DFT results

Compound; Symmetry; Case; Functional; Cell volume per atom [Å³ per atom]
Na3ClBr2; P-3m1, #164; -; DFT (LDA); 23.1
TaNbGe2Si2; Amm2; -; DFT-PBEsol; 15.2
MgBe2SeS2; Cc, #9; under uniaxial strain of +1.2% in the [001] direction; SG4; 17.6
AgGeSeS2; C2/m, #12; (001)-plane biaxial strain: -1.5%; rVV10; 23.5
Ba2Sr2P2O; I4/mmm, #139; (001)-plane biaxial strain: -1%; DFT-r2SCAN; 28.1
SrCaMgS3; C2/c, #15; -; CAM-B3LYP; 23.0
Ta3NbV2C6; P3m1; -; PET-OMAD-S (machine-learned potential); 10.2
ordered In0.25Ga0.75As0.25P0.75; R3m, #160; -; r²SCAN+SOC; 22.2